Calculated properties

Br1 F2 Nd1 in P21/m by r2SCAN+rVV10 -> average volume per atom 18.5 Å^3/atom
Ca2SnO4 (calcium tin oxide) in Pbam by HSE06 -> computed lowest direct bandgap 4.62 eV [measured: band gap 5.05 eV]
SrMg7Ni16O32 in I-42m by r2SCAN+U -> average volume per atom 10.2 Å^3/atom
BaLa5Te8 in I-4 by PBEsol -> weighted surface energy of the Wulff shape 0.57 J/m², area fraction of the dominant facet family in the Wulff shape 22 %, flatness of the Wulff construction 1, elongation of the Wulff polyhedron 1.01, sphericity (Wulff construction) 0.97, E_form (5 nm NP) -1.506 eV per atom
intermetallic La3Pd2Cu3 in Cmcm, (041) surface by r²SCAN -> surface formation energy 1.01 J/m²
B1 N3 Zr4 in Pm-3m by PBEsol -> average volume per atom 12.3 Å^3/atom
Y4Ga2O9 (yttrium gallium oxide) in P21/c by r²SCAN -> modulus of rigidity (G) 63 GPa, tensile modulus 163 GPa
LiHg2AlTe4 in Pmn21 by r2SCAN+rVV10 -> average volume per atom 32.1 Å^3/atom
Sm2Rh3Ge (samarium rhodium germanide) in R-3m by r²SCAN -> crystallographic density D_x 10.44 g/cm³, formation energy with respect to competing phases -14 meV/atom, density of states at the Fermi level 0.52 per eV per atom
Ge1 S1 Se1 in P21/c by evGW0 -> computed VBM–CBM gap 3.60 eV
xenotime YPO4, (100) surface by r2SCAN+rVV10 -> IE (semilocal DFT) 7.95 eV, EA (semi-local DFT) 1.35 eV
intermetallic SrNi4Bi12 in Im-3 by OFR2 -> computed VBM–CBM gap 0.00 eV
B-type Sc2O3 in C2/m, substitutional vanadium on the scandium site by r2SCAN, against HSE06's band edges -> donor ionisation energy (E_C − E_D) 2.41 eV, acceptor ionization energy 3.99 eV, ionization energy of the deepest defect level, measured from the nearer band edge 2.41 eV
LuBiS3 (lutetium bismuth sulfide) in Pnma by r²SCAN -> formation enthalpy -1.29 eV per atom
As7 Au8 O32 Ta1 in C2 by r²SCAN -> magnetization M 0.00 Bohr magnetons per atom
Nb2Co3Ga in P63/mmc by r²SCAN -> magnetization M 1.07 Bohr magnetons per atom
intermetallic Mo2CuAl5 in P4/mmm by r²SCAN -> smallest principal plasma frequency 1.68 eV, free-carrier plasma frequency along the direction where it is highest 2.42 eV, plasma frequency ω_p along a 1.68 eV, plasma energy along the b direction 1.68 eV, plasma frequency for light polarized along c 2.42 eV, rms Fermi velocity 4.69 10⁵ m/s
Sc2PbN (scandium lead nitride) in P63/mmc by r²SCAN -> crystallographic density D_x 7.39 g/cm³, formation energy with respect to competing phases 17 meV/atom, cohesive energy of the solid 5.25 eV per atom, density of states at the Fermi level 0.30 per eV per atom
Br1 I3 in P-1, (010) surface by r2SCAN+rVV10 -> surface formation energy 0.14 J/m²
As7 In8 Sb1 in F-43m, point defect As_i by the study of a defect (r2SCAN+rVV10, against HSE06's band edges) -> ΔH_f of the defect at E_F = E_VBM + E_g/2 in its most favorable growth limit 2.70 eV, formation energy of the interstitial with the Fermi level at midgap, referenced to the pure element 2.38 eV
SnO (tin oxide) in Cmce by HSE06+D3 -> computed VBM–CBM gap 1.87 eV [measured: SnO (P4/nmm): band gap 0.7 eV (indirect, optical absorption)]
wolframite InTaO4 by r2SCAN+rVV10 -> formation enthalpy -2.69 eV per atom
orthorhombic perovskite CaVO3 by r2SCAN+U, with HSE06's ε∞ -> highest zone-centre phonon wavenumber with the longitudinal-optical (LO) correction 817 1/cm
Hf4 N1 O1 in P2/m, (001) surface by r2SCAN+rVV10 -> surface formation energy 2.16 J/m²